First-principles data

Formula  System  Theory  Remark  Result
amorphous HfO2 with 6.7 OH per nm²  reaction O-[C5H10F3Si]* + Hf(NMe2)4 → O-Hf(NMe2)3* + [C5H10F3Si]NMe2 (Hf(NMe2)4 = tetrakis(dimethylamido)hafnium) at a full inhibitor layer of (dimethylamino)dimethyl(3,3,3-trifluoropropyl)silane (bound by SiMe2(C2H4CF3)(NMe2) + H* → SiC5H10F3* + C2H7N; 1.7 per nm²), less one molecule per cell,, 1.19 nm² cell, gas at 10 Pa  transition-state theory on HSE06-D3(BJ)//r²SCAN+rVV10  not checked against measurements; an unconfirmed saddle; one patch of a glass that a learned potential made; the separated products may be too high; with estimated vibrations  log₁₀ of the net reaction rate per surface site (s⁻¹) at 150 °C, side reactions ignored -11.0; log₁₀ of the net reaction rate per surface site (s⁻¹) at 250 °C, side reactions ignored -8.9; log₁₀ of the net reaction rate per surface site (s⁻¹) at 350 °C, side reactions ignored -8.7
bare TiN(100)  reaction [C3H7Cl2Si]* + MoCl5 → Cl* + [C3H7Cl2Si]MoCl4* at a full inhibitor layer of trichloro(propyl)silane (bound by Si(nPr)Cl3 → SiC3H7Cl2* + Cl*; 1.7 per nm²), 1.78 nm² cell, gas at 10 Pa  transition-state theory on rev-vdW-DF2//r²SCAN+rVV10  not checked against measurements; from a constrained structure, not a true saddle; in the adsorbed product the ligand only bridges to the surface; no saddle was found; the product can fall back, so it assumes a further step that takes 1 s; with estimated vibrations  log₁₀ of the net reaction rate per surface site (s⁻¹) at 250 °C, side reactions ignored -3.7; log₁₀ of the net reaction rate per surface site (s⁻¹) at 400 °C, side reactions ignored -2.9; log₁₀ of the net reaction rate per surface site (s⁻¹) at 550 °C, side reactions ignored -2.4
a-SiO₂ (4.1 OH/nm²)  reaction [C4H12NSi]* + CoCp(CO)2 → [C4H12NSi]Co(C5H5)(CO)* + CO (CoCp(CO)2 = dicarbonyl(cyclopentadienyl)cobalt) at a full inhibitor layer of bis(dimethylamino)dimethylsilane (bound by SiMe2(NMe2)2 + H* → SiC4H12N* + C2H7N; 2.1 per nm²), less one molecule per cell,, 1.45 nm² supercell, gas pressure 10 Pa  transition-state theory on r²SCAN+rVV10  not checked against measurements; one patch of a glass that a learned potential made; the reference layer relaxed to a lower form; the slab has a lower form; with estimated vibrations  log₁₀ of the net reaction rate per surface site (s⁻¹) at 150 °C, side reactions ignored -15.3; log₁₀ of the net reaction rate per surface site (s⁻¹) at 250 °C, side reactions ignored -12.4; log₁₀ of the net reaction rate per surface site (s⁻¹) at 350 °C, side reactions ignored -10.5
bare Ru(0001) surface  reaction [C4H7O]* + MoO2Cl2 → Cl* + [C4H7O]MoO2Cl* at a full inhibitor layer of butanal (bound by butanal → C4H7O* + ½ H2; 3.8 per nm²), 1.57 nm² supercell, gas pressure 10 Pa  transition-state theory on r²SCAN+rVV10  not checked against measurements; from a constrained structure, not a true saddle; the product can fall back, so it assumes a further step that takes 1 s; with estimated vibrations  log₁₀ of the net reaction rate per surface site (s⁻¹) at 250 °C, side reactions ignored 3.7; log₁₀ of the net reaction rate per surface site (s⁻¹) at 400 °C, side reactions ignored 0.3; log₁₀ of the net reaction rate per surface site (s⁻¹) at 550 °C, side reactions ignored -2.2
bare W(110) surface  reaction Mo(cht)(CO)3 → Mo(cht)(CO)2* + CO* (Mo(cht)(CO)3 = tricarbonyl(cycloheptatriene)molybdenum) at a full inhibitor layer of butanal (bound by butanal → C4H7O* + ½ H2; 4.0 per nm²), 1.48 nm² supercell, gas pressure 10 Pa  transition-state theory on r²SCAN+rVV10  not checked against measurements; from a constrained structure, not a true saddle; the inhibitors move aside, over an unknown barrier; the product can fall back, so it assumes a further step that takes 1 s; with estimated vibrations  log₁₀ of the net reaction rate per surface site (s⁻¹) at 150 °C, side reactions ignored -16.1; log₁₀ of the net reaction rate per surface site (s⁻¹) at 250 °C, side reactions ignored -14.0; log₁₀ of the net reaction rate per surface site (s⁻¹) at 350 °C, side reactions ignored -13.9